First-principles data

When P63mc InN(11-20) on P-4m2 AlGaAs2(100) [zincblende (110)] is calculated with r2SCAN+rVV10 with HSE06 band edges, the valence-band offset (InN minus AlGaAs2) is -1.15 eV and the conduction-band offset (InN minus AlGaAs2) is -2.21 eV.
When amorphous Y0.8Si0.2O1.6 on 4H-SiC is calculated with r2SCAN with hybrid band edges (remark: a learned potential made the glass), the valence-edge offset (barrier for holes) is 2.619 eV.
We ran r2SCAN+rVV10 on a film of P42/mnm TaO2(100) on R-3c AlF3(01-12) and found that its shortest nearest-neighbour distance across the interface is 1.88 Å and its dipole-induced potential shift at the interface is -2.41 eV.
We ran DFT (r2SCAN) on a Mg2Cu contact to H-terminated diamond(100) and found that its interfacial energy σ is 1.16 J/m².
When C substituting for Si at the type-A NiSi2(111)/Si(111) interface (1.95×10¹⁴/cm²) is calculated with hybrid DFT (HSE06) (remark: another sort of site lies lower; a lone dopant may differ; an idealized interface; the same calculation in r2SCAN failed its lab check), the ΔE vs. main interface site (Si site, Si interior) is 0.11 eV, the site energy when replacing a host atom in the third silicon atomic layer, with the main interface site taken as zero is 0.11 eV, the relative energy (Si site in the 2nd Si atomic layer vs. main interface site) is 0.00 eV, the relative energy E_rel on a lattice site in the 1st atomic plane of Si (main interface site taken as zero) is 0.07 eV and the ΔE (substituting for Si in bulk NiSi2, relative to the main interface site) is 2.28 eV.
We ran r2SCAN+rVV10 on a film of P63/mmc Sr(10-10) on Pnma PtSi(011) and found that its separation work is 2.26 J/m², its shortest nearest-neighbour distance across the interface is 2.96 Å and its CPD is -2.36 eV.
We ran r2SCAN+rVV10 on the CuAu(101)/SrHfO3(001) (orthorhombic perovskite type) interface and found that its interfacial separation is 1.98 Å.
We ran r2SCAN+rVV10 with HSE06 band edges on Sn(100) on ZrO2(100) (polar orthorhombic hafnia structure) and found that its n-type SBH is 1.40 eV.
We ran r2SCAN with hybrid band edges on amorphous Ho0.6Ta0.4O1.9 on GaN (remark: a learned potential made the glass; 4f levels left out) and found that its valence-edge offset (barrier for holes) is 1.215 eV.
We ran r2SCAN+rVV10 on Fm-3m Cu(110) on F-43m AlSb(110) and found that its shortest nearest-neighbour distance across the interface is 2.47 Å and its dipole-induced potential shift at the interface is 0.16 eV.
We ran r2SCAN+rVV10 on F-43m BN(110) on Fm-3m TiN(100) (remark: carriers leaked into the film; this method missed its lab check) and found that its total (electronic + ionic) out-of-plane dielectric constant of the film is 7.14.
When a film of P63mc CdSe(10-10) on Fdd2 Sr3P4(010) is calculated with r2SCAN+rVV10, the separation work is 0.88 J/m², the shortest nearest-neighbour distance across the interface is 2.51 Å and the dipole-induced potential shift at the interface is 1.22 eV.
When the interface between a-Si0.8La0.2O1.9 and 4H-SiC is calculated with dielectric-dependent PBE0 (remark: a learned potential made the glass), the calculated dielectric film band gap (E_g) is 8.170 eV.
When a ZrAl3 contact to ZnO(0001) is calculated with DFT (r2SCAN), the interfacial energy σ is -3.31 J/m².
When the interface between a-Si0.8Hf0.2O1.45N0.36 and GaN is calculated with r2SCAN with hybrid band edges (remark: a learned potential made the glass; this method failed a lab check: barrier for electrons), the conduction-edge offset (barrier for electrons) is 3.427 eV.
We ran r2SCAN with HSE06 band edges on crystalline Ta3MoC4 on amorphous HfO2 with 4.5 O/nm² between them (remark: a learned potential made the glass; doubtful) and found that its p-type SBH is 2.467 eV.